Q: What does r²SCAN+D4 give for AlSiSe (R-3m, no. 166)?
A: The shear modulus G is 22 GPa and the Young's modulus E is 56 GPa.

Task: estimate the r²SCAN result for BaB4O7 (Pnma).
Answer: shear modulus G 127 GPa and Young's modulus E 307 GPa

Q: What does r²SCAN give for PbSnGeTe3 (Cm)?
A: The shear modulus G is 16 GPa and the Young's modulus E is 40 GPa.

Task: estimate the r²SCAN+rVV10 result for HgSe2 (P3121, no. 152).
Answer: shear modulus G 13 GPa and Young's modulus E 34 GPa